DFT results

At the DFT (r2SCAN) level, Zr8Al2C3N3 (#164) shows an electric field gradient V_zz at Al of -5.07 ×10²¹ V/m², an asymmetry parameter η of the Al EFG tensor of 0.00, a size of the Al NMR quadrupolar coupling C_Q of 18.0 MHz and a highest NQR transition frequency for Al of 5.39 MHz.
At the DFT (r2SCAN) level, the Pt-Au-Zn compound Pt6AuZn (#123) shows a CIELAB lightness L* of 87, a redness (a*) of -1, a CIE 1976 b* coordinate of 5 and a C* value in CIELAB color space of 5.
At the r²SCAN+rVV10 level, C10H20N4O6 (#14) shows an energy above the ground-state hull of 135 meV atom⁻¹, an atomization energy per atom of 4.47 eV/atom and a D_calc of 1.50 g cm⁻³.
At the hybrid DFT (HSE06) level, C6H22N4O16P4Zn4 (P-1) shows a calculated band-gap energy of 6.34 eV.
According to r²SCAN + SOC, C26H26O8 (#2) has a spin-splitting energy ΔE (VB) of 0.00 meV, a k-linear spin-splitting coefficient of the valence band of 0.00 eV Å, a CB spin splitting of 0.00 meV and a spin-splitting parameter α of the conduction band of 0.00 eV Å.
According to DFT (r2SCAN), bismuth tungstate (Bi2WO6) (#136) has a hole effective mass in the ab plane of 1.9 m_0 and a hole effective mass along [001] of 0.22 m_0.
According to DFT (r2SCAN), titanium gold carbide (Ti3AuC) (#11) has an intraband plasma frequency of 2.37 eV, a root mean square (RMS) electron velocity on the Fermi surface of 2.29 ×10⁵ m/s, a resistivity–mean free path product (ρλ) of 21.6 ×10⁻¹⁶ Ω m², a minimum unscreened plasma frequency of 1.40 eV, a Drude plasma energy (maximum over directions) of 3.35 eV and a ρλ product along the best axis of 11.6 ×10⁻¹⁶ Ω m².
According to DFT (r2SCAN), TiIrAl (P-62m) has an Im ε_inter at ħω = 0.5 eV of 11, an Im ε_inter at ħω = 0.75 eV of 14, an Im ε_inter at ħω = 1 eV of 20, an Im ε_inter at ħω = 1.25 eV of 31, an Im ε_inter at ħω = 1.5 eV of 28 and an Im ε_inter at ħω = 2 eV of 27.
At the DFT (r2SCAN) level, the Tm-Au-Al compound TmAuAl (#62) shows a CIELAB lightness L* of 79, a redness (a*) of 0.00, a CIE 1976 b* coordinate of 9 and a C* value in CIELAB color space of 9.
At the DFT (r2SCAN) level, the Sc-Ti-Ga compound ScTi5Ga6 (#12) shows a mean Sc spin magnetic moment including the spin polarization it induces of 0.43 μB.
At the r²SCAN+rVV10 level, the Cs-K-Au-Bi compound CsK4AuBi2 (#194) shows a volume of 41.9 Å3/atom.
According to hybrid DFT (HSE06), potassium copper osmium chloride (KCuOsCl6) (#5) has a calculated lowest direct bandgap of 1.07 eV.